Computed values

Formula, Space group, System, Theory, Computed VBM–CBM gap [eV], measured
MgScRhPd, F-43m, -, HSE06, 0.0, -
lutetium(III) telluride (001) surface, "Fddd, no. 70", 6.3 Å film, HSE06, 1.9, -
ZrHfS3Te, Cm, -, LDA, 0.0, -
Hf2V3Fe (10-10) surface, "P6_3/mmc, no. 194", 4.4 Å film, PBEsol, 0.0, -
Fe2Al (001) surface, "I4_1/amd, no. 141", 22.3 Å film, HSE06, 0.0, -
Au2Al, Fm-3m, -, r²SCAN+SOC, 0.0, "Au2Al (phase not stated): band gap = 0 eV (metallic, no gap)"
TiNb, -, "(110) film, about 14 Å thick", PBEsol, 0.0, -
ordered In0.5Ga1.5S3, "P1, no. 1", -, TASK, 3.1, -
La3Ta2N6 (101) surface, "I4/mmm, no. 139", 11.9 Å film, HISS, 0.0, -
HfTaS2Se2, "Cm, no. 8", -, HISS, 0.0, -
LaHBr2, P63/mmc, -, rev-vdW-DF2, 3.6, -
Ti2RhN, "R-3m, no. 166", -, PBEsol, 0.0, -
VTe3, "P2_1/m, no. 11", -, optPBE-vdW, 0.0, -
La3Pd (110) surface, "Cmcm, no. 63", 7.3 Å film, HSE12, 0.0, -
KAgF6 (11-20) surface, "R-3m, no. 166", 7.7 Å film, HSE06, 3.8, -
ScIn2AlGaN5, Cm, -, MS1, 1.6, -
Mg2Cd2S3Se, Cm, "(010) surface, 4.1 Å film", sX-LDA, 3.4, -
ordered CaTlSBr0.75Cl0.25, "R3m, no. 160", -, HSE06, 3.1, -
Pt4Cu5, "I4/mmm, no. 139", -, WC, 0.0, -
LiAg3Cl4 (100) surface, "I-42m, no. 121", 5.8 Å film, r2SCAN, 2.9, -
CoPd (11-20) surface, "P-6m2, no. 187", 4.0 Å film, HSE06, 0.0, "bulk Pd0.5Co0.5 (alloy): band gap = 0 eV (metallic, no gap)"
Mo2SiGe3, Cm, -, HSE12, 0.0, -
IrRhAl2 (110) surface, "Fm-3m, no. 225", 6.3 Å film, HSE06, 0.0, -
RbCdInCl6 (11-20) surface, "P312, no. 149", 10.0 Å film, HSE06, 4.7, -